Computed values

optB88-vdW//r2SCAN+rVV10 predicts that MoO2Cl2 adsorbed on a full inhibitor layer of CF3C2H4SH (bound by CF3C2H4SH + OH* → C3H4SF3* + H2O; 2.7 per nm²), less one molecule per cell, on amorphous Al2O3 with 7.2 OH per nm² (1.11 nm² cell) (remark: not checked against measurements; one patch of a glass that a learned potential made; the slab has a lower form) has a molecular adsorption energy (negative if bound) of -1.40 eV.